First-principles data

Within r2SCAN ΔSCF, an O atom (neighbours Ga at 1.89 Å (which has 5 O), Zn at 2.01 Å (5 O), In at 2.07 Å (6 O), In at 2.15 Å (6 O)) in amorphous In-Ga-Zn oxide (In:Ga:Zn = 2:2:1) (defect-free, quenched sample 5) (remark: not checked against measurements; a learned potential made the glass) is found to have an O 1s core-level shift (CLS) from the mean O binding energy in the pristine film of 0.37 eV.

Within LAK ΔSCF on r2SCAN geometries, an O atom (of a hydroxyl; neighbours Ga at 2.05 Å (which has 5 O), In at 2.28 Å (5 O), In at 2.34 Å (6 O); H at 0.991 Å; 0.99 Å from the defect) at interstitial H (charge +1; as a hydroxyl; nearest metals Ga at 2.4 Å, Zn at 2.6 Å, In at 2.6 Å, Ga at 2.7 Å and Zn at 2.9 Å) in amorphous In-Ga-Zn oxide (In:Ga:Zn = 1:3:2) (remark: a learned potential made the glass; without the cell's charged background, about 0.2 eV higher per unit of positive charge) is found to have an O 1s core-level shift (CLS) from the mean O binding energy in the pristine film of 1.49 eV.

Within PBEsol ΔSCF on HSE06 geometries, an O atom (bonded to 2 Si at 1.61 to 1.62 Å with an angle of 150°; 2.3 Å from the defect's centre; 6.5 Å into the amorphous SiO2 from the interface) at an O vacancy (charge +1; spin moment 1 μB; 5.9 Å into the amorphous SiO2 from the interface) in a stack of amorphous Al₂O₃ on an amorphous SiO₂ substrate (remark: atoms' shifts narrowly missed their lab check; one small model of the interface; the mean of any spin-split line) is found to have an O 1s core-level shift relative to the same atom in the defect-free structure of 0.70 eV.

An O atom (neighbours Ga at 1.82 Å (which has 4 O), Ga at 1.88 Å (4 O), In at 2.22 Å (6 O); 1.54 Å from the defect) at an O vacancy holding one H (charge +1; as H on metal; the missing O was bonded to 2 Ga and 1 Zn; nearest metals Ga at 1.8 Å, Ga at 2.0 Å, Zn at 2.7 Å, Zn at 2.9 Å and Zn at 3.2 Å) in a-InGaZnO₄ cooled at a rate of 3 × 10¹² K/s was studied in LAK ΔSCF on r2SCAN geometries (remark: not checked against measurements; a learned potential made the glass; without the cell's charged background, about 0.2 eV higher per unit of positive charge), where its O 1s core-level shift (CLS) from the mean O binding energy in the pristine film equals 0.62 eV.